oxygen-vacancy–nitrogen complex near the interface of an amorphous Al2O3 film on amorphous InGaZnO4, at a depth of 0.2 Å in amorphous InGaZnO4 from interface 1 by r2SCAN (remark: one site in one model; one charge is only metastable; the glass itself may hold the carrier; includes a wider rearrangement of the stack; the same calculation in HSE06 missed its lab check) → Fermi level above the amorphous InGaZnO4 VBM at which charge states +2 and +1 have equal formation energy 1.69 eV
interstitial O near the interface of amorphous SiO2 on amorphous InGaZnO4, 1.6 Å into the amorphous SiO2 from interface 2, bonded to 2 O at charge +2, bonded to 2 Si at charge -2 by TASK (remark: one site in one model; one charge is only metastable; its depth differs with its charge; the same calculation in HSE06 missed its lab check) → Fermi level above the amorphous InGaZnO4 VBM at which charge states +2 and +1 have equal formation energy -1.91 eV
V_O near the a-HfO2/a-InGaZnO4 interface, at a depth of 1.0 Å in amorphous InGaZnO4 from interface 1 by r2SCAN (remark: one site in one model; one charge is only metastable; includes a wider rearrangement of the stack; a lower structure may be missing; the same calculation in HSE06 missed its lab check) → Fermi level above the amorphous InGaZnO4 VBM at which charge states +2 and +1 have equal formation energy 3.45 eV, Fermi level above the amorphous InGaZnO4 VBM at which charge states +2 and 0 have equal formation energy 2.56 eV